Compound; Space group; Functional; Result
cubic MnN4Ti3; #221; r2SCAN, for its lowest face; "surface formation energy per unit area 1.26 J/m^2; work function Φ 3.05 eV"
ScTi3V4W4B8C4; Amm2; r2SCAN, for its lowest face; "surface formation energy per unit area 2.56 J/m^2; work function Φ 4.37 eV"
trigonal BiCa4Sb3; #156; r2SCAN, for its lowest face; surface formation energy per unit area 0.56 J/m^2